Computed values

At the r2SCAN meta-GGA level, substitutional tellurium in rhombohedral antimony (1 in 32) shows a lattice constant a of 4.350 Å, a c of 11.55 Å, a ⟨d⟩ from the doped site to its 6 NNs of 3.227 Å and a volumetric strain based on volume per atom of -0.353 %. At the r2SCAN meta-GGA level, A15 GaMo₃ in No. 223 shows a lattice constant a of 4.947 Å. In the lab, it shows a = 4.943 Å (β-W type). At the DFT (PBEsol) level, silicon substituting for arsenic in In₂AlP₂As in No. 119 (1 in 5) shows a lattice constant a of 4.075 Å, a c of 17.63 Å, a ⟨d⟩ from the doped site to its 4 NNs of 2.543 Å and a volumetric strain based on volume per atom of -0.173 %. According to DFT (PBE), gallium substituting for silicon (next to 4 Ge) in ordered Si₀.₅Ge₀.₅ in No. 38 (under -1.2% of biaxial strain in the (100) plane ({110} on the underlying cubic axes), 1 in 16) has a lattice constant a of 4.005 Å, a b of 7.839 Å, a c of 11.08 Å, a ⟨d⟩ from the doped site to its 4 NNs of 2.440 Å and a volumetric strain based on volume per atom of 0.182 %. At the DFT (PBE) level, NbZrBa₂O₆ in No. 123 shows a lattice constant a of 4.177 Å and a c of 8.346 Å. According to DFT (PBEsol), a thin (100)-oriented layer of indium antimonide (about 8 Å thick) has a lattice constant a of 3.223 Å, a b of 6.005 Å, a ⟨dNN⟩ of 2.999 Å and a vertical distance between the top and bottom atoms of 5.773 Å. According to PBE+D3(BJ), As substituting for S (next to 3 Sn) in ZrSnS2Se2 in P3m1 (1 in 8) has a lattice constant a of 3.727 Å, a c of 11.87 Å, a ⟨d⟩ from the doped site to its 3 NNs of 2.704 Å and a volumetric strain based on volume per atom of 0.085 %. At the DFT (PBE) level, Co substituting for Ni in LaIrNiAs2 in Cmme (1 in 6) shows a lattice constant a of 6.143 Å, a b of 6.161 Å, a c of 9.747 Å, a ⟨d⟩ from the doped site to its 4 NNs of 2.467 Å and a volumetric strain based on volume per atom of -0.042 %.